{"compound": "process H2O + GeF3(GeH3) → GeH4 + GeF3(OH) in the aqueous phase", "system": "1 M undissociated species in pure water, implicit solvent only", "method": "DLPNO-CCSD(T)/CBS//B3LYP-D4 plus ωB97M-V/SMD solvation", "remark": "checked against only a few measurements", "reaction Gibbs energy ΔrG at 25 °C [kJ mol⁻¹]": 28.1}
{"compound": "conversion of SiF(CH3)2(OSiH3) and H3PO4 to SiF(CH3)2(OP(O)(OH)2) and SiH3(OH) in aqueous medium", "system": "1 M undissociated species in pure water, implicit solvent only", "method": "r²SCAN-D4/SMD//B3LYP-D4", "remark": "checked against only a few measurements", "reaction Gibbs energy ΔrG at 25 °C [kJ mol⁻¹]": 8.3}